r2SCAN predicts that Ti on the Zr site in NiZrGe$_{2}$ (P4/nmm) (1 in every 8 substituted) has a lattice constant a of 3.790 Å, a lattice constant c of 8.893 Å, a mean distance from the doped site to its 12 nearest neighbours of 2.852 Å and a change in volume per atom of -1.200 %.